| Crystal | Symmetry | Method | Remark | Formation energy referenced to the Pmma phases of NbPt and NbNi [meV/atom] |
|---|---|---|---|---|
| PtNiNb$_{2}$ | C2/m | r²SCAN | doubtful: the cell and its end members may not have kept one structure | 15.57 |